Computed values

CoF2 adsorbed on Si-terminated CoSi2(111) / rev-vdW-DF2 (remark: some starts fell apart, so it may be short-lived) / adsorption zero-point energy difference, adsorbed minus free state 0.02 eV / Bader charge on the adsorbate (net) -1.19 e / ΔΦ (after minus before adsorption) at one adsorbate per 1.12 nm² -0.28 eV / highest-frequency harmonic mode of the adsorbate 443 cm^-1
SiF3CH3 adsorbate on the Ni/Si-terminated NiSi(111) facet / rev-vdW-DF2 / adsorption zero-point energy difference, adsorbed minus free state 0.01 eV / Bader charge on the adsorbate (net) -0.06 e / ΔΦ (after minus before adsorption) at one adsorbate per 1.16 nm² -0.16 eV / highest-frequency harmonic mode of the adsorbate 3038 cm^-1
NO/Ru(0001) / rev-vdW-DF2 / adsorption zero-point energy difference, adsorbed minus free state 0.06 eV / Bader charge on the adsorbate (net) -0.66 e / ΔΦ (after minus before adsorption) at one adsorbate per 1.02 nm² 0.28 eV / highest-frequency harmonic mode of the adsorbate 1396 cm^-1
CH3Cl adsorbed on Si-terminated hexagonal MoSi2(10-11) / rev-vdW-DF2 / adsorption zero-point energy difference, adsorbed minus free state 0.02 eV / Bader charge on the adsorbate (net) 0.01 e / ΔΦ (after minus before adsorption) at one adsorbate per 1.07 nm² -0.38 eV / highest-frequency harmonic mode of the adsorbate 3082 cm^-1
CpH adsorbed on Mo(110) / rev-vdW-DF2 / adsorption zero-point energy difference, adsorbed minus free state -0.04 eV / Bader charge on the adsorbate (net) -0.83 e / ΔΦ (after minus before adsorption) at one adsorbate per 1.12 nm² -0.67 eV / highest-frequency harmonic mode of the adsorbate 3046 cm^-1
BF3 adsorbed on Rh(111) / rev-vdW-DF2 / adsorption zero-point energy difference, adsorbed minus free state 0.01 eV / Bader charge on the adsorbate (net) -0.07 e / ΔΦ (after minus before adsorption) at one adsorbate per 1.01 nm² -0.04 eV / highest-frequency harmonic mode of the adsorbate 1383 cm^-1
SiH2I2 on the Si-terminated C49-TiSi2(021) surface (a < c < b) / rev-vdW-DF2 / adsorption zero-point energy difference, adsorbed minus free state 0.01 eV / Bader charge on the adsorbate (net) -0.01 e / ΔΦ (after minus before adsorption) at one adsorbate per 1.36 nm² -0.13 eV / highest-frequency harmonic mode of the adsorbate 2187 cm^-1
HN(CH3)2/Ir(111) / rev-vdW-DF2 / adsorption zero-point energy difference, adsorbed minus free state 0.08 eV / Bader charge on the adsorbate (net) 0.22 e / ΔΦ (after minus before adsorption) at one adsorbate per 1.03 nm² -1.24 eV / highest-frequency harmonic mode of the adsorbate 3296 cm^-1
Ni(CO)4 adsorbate on the Al/Ni-terminated NiAl(110) facet / rev-vdW-DF2 / adsorption zero-point energy difference, adsorbed minus free state -0.01 eV / Bader charge on the adsorbate (net) -0.71 e / ΔΦ (after minus before adsorption) at one adsorbate per 0.94 nm² -0.25 eV / highest-frequency harmonic mode of the adsorbate 2067 cm^-1
WO2Cl/W(110) / rev-vdW-DF2 / adsorption zero-point energy difference, adsorbed minus free state 0.02 eV / Bader charge on the adsorbate (net) -1.47 e / ΔΦ (after minus before adsorption) at one adsorbate per 1.14 nm² 0.35 eV / highest-frequency harmonic mode of the adsorbate 701 cm^-1
W(CO)6 on Si-terminated tetragonal WSi2(112) / rev-vdW-DF2 / adsorption zero-point energy difference, adsorbed minus free state 0 eV / Bader charge on the adsorbate (net) -2.12 e / ΔΦ (after minus before adsorption) at one adsorbate per 1.66 nm² 0.24 eV / highest-frequency harmonic mode of the adsorbate 2053 cm^-1
RuCp2 adsorbed on Ru/Si-terminated CsCl-type RuSi(110) / rev-vdW-DF2 / adsorption zero-point energy difference, adsorbed minus free state 0.01 eV / Bader charge on the adsorbate (net) 0.09 e / ΔΦ (after minus before adsorption) at one adsorbate per 1.7 nm² -0.76 eV / highest-frequency harmonic mode of the adsorbate 3156 cm^-1